Calculated properties

PBEsol gives HfTiO₄ (100) (C2/m) (15.1 Å slab) a surface energy of 1.0 J/m².
PBE predicts that hexagonal Ni₃Sn (0001) (10.6 Å slab) has a surface energy of 1.4 J/m².
PBEsol predicts that WMoSi₄ (010) (Cmmm) (15.6 Å slab) has a surface energy of 2.7 J/m².
r²SCAN gives the (110) surface of MgLiBi (F-43m) (4.6 Å film) (remark: doubtful: the cells may differ in a second way, such as a distortion that only some of them made, so their differences needn't come from the stated change) a surface energy of 0.1 J/m².
MEAM (force field) gives hcp Pb (101̄0) (P6₃/mmc) (12.0 Å slab) (remark: doubtful) a surface energy of 0.3 J/m². Measurements on Pb (Fm-3m) find a mean surface energy of 0.62 J/m² (high temperature, near melting point).
PBE+D3(BJ) predicts that Li₂ClBr (110) (P4/mmm) (5.3 Å slab) has a surface energy of 0.3 J/m².
r2SCAN+SOC gives Cs₂ClBr (101̄0) (R3̄m) (8.9 Å slab) (remark: doubtful: it includes the strain energy of another functional's geometry) a surface energy of 0.2 J/m².
MEAM (force field) predicts that CoFe (100) (Cmmm) (8.4 Å slab) has a surface energy of 2.5 J/m².
r²SCAN gives Li₃AlGa₂S₃Se₃ (010) (Cm) (5.5 Å slab) a surface energy of 0.5 J/m².
PBEsol predicts that the (11-20) surface of In2NP (P3m1) (3.8 Å film) has a surface energy of 0.5 J/m².
PBEsol predicts that Sn₂GePb (112̄0) (P3m1) (9.2 Å slab) (remark: doubtful: it includes the strain energy of another functional's geometry) has a surface energy of 0.4 J/m².
PET-OMat-S (machine-learned potential) predicts that Ta₂MoCo (110) (Fm3̄m) (4.4 Å slab) has a surface energy of 2.3 J/m².
r2SCAN+rVV10 predicts that Sr₂HfZrO₆ (001) (P2₁/c) (8.8 Å slab) (remark: doubtful: it includes the strain energy of another functional's geometry) has a surface energy of 1.6 J/m².
r2SCAN+rVV10 gives TaVO₅ (010) (P2₁/m) (5.6 Å slab) a surface energy of 0.7 J/m².
PBEsol predicts that TiSnS₄ (110) (Imma) (7.5 Å slab) has a surface energy of 0.4 J/m².
RPBE predicts that the (11-20) surface of PbCdSTe (R3m) (6.4 Å film) (remark: doubtful: it includes the strain energy of another functional's geometry) has a surface energy of 0.0 J/m².
PBEsol predicts that Ga₃PAsSb (112̄0) (P3m1) (4.1 Å slab) has a surface energy of 0.5 J/m².
PBE predicts that the (11-20) surface of Al2PSb (R3m) (6.2 Å film) (remark: doubtful: it includes the strain energy of another functional's geometry) has a surface energy of 0.7 J/m².
PBEsol gives LuNi₂B₂C (100) (I4/mmm) (3.4 Å slab) (remark: doubtful: it includes the strain energy of another functional's geometry) a surface energy of 2.7 J/m².
PBEsol gives A-type Sc₂O₃ (0001) (16.6 Å slab) a surface energy of 0.6 J/m².
PBE+D3(BJ) gives the (0001) surface of ilmenite-type MgSnO3 (R-3) (9.4 Å film) (remark: doubtful: it includes the strain energy of another functional's geometry) a surface energy of 1.2 J/m².
PBE predicts that CaSr₃ (111) (Pm3̄m) (3.4 Å slab) has a surface energy of 0.4 J/m².
PBE predicts that Ru₂Rh (001) (C2/c) (8.5 Å slab) (remark: doubtful: it includes the strain energy of another functional's geometry) has a surface energy of 2.4 J/m².
LDA predicts that the (110) surface of Co2PdNi2 (I4mm) (3.5 Å film) has a surface energy of 2.6 J/m².
r²SCAN gives TaNb₅P₆ (010) (Imm2) (10.0 Å slab) (remark: doubtful: it includes the strain energy of another functional's geometry) a surface energy of 2.8 J/m².
revPBE predicts that Ga₂AlNP₂ (100) (Imm2) (7.3 Å slab) (remark: doubtful: it includes the strain energy of another functional's geometry) has a surface energy of 0.7 J/m².
MACE-MPA-0 (machine-learned potential) predicts that the (110) surface of MnAu2Al (Fm-3m) (8.9 Å film) has a surface energy of 0.8 J/m².
PBEsol predicts that the (110) surface of MoRuSi (F-43m) (6.1 Å film) has a surface energy of 2.7 J/m².
PBE gives the (110) surface of Ru2PtNi (P4mm) (7.6 Å film) a surface energy of 2.5 J/m².
LAK predicts that the (010) surface of Ga3Al3As3Bi2Sb (Cm) (19.2 Å film) (remark: doubtful: it includes the strain energy of another functional's geometry) has a surface energy of 0.4 J/m².
PBE predicts that NbW (100) (Cmmm) (11.3 Å slab) has a surface energy of 3.3 J/m².
PBEsol predicts that MnFe₆ (100) (C2/m) (13.3 Å slab) (remark: doubtful: it includes the strain energy of another functional's geometry) has a surface energy of 3.4 J/m².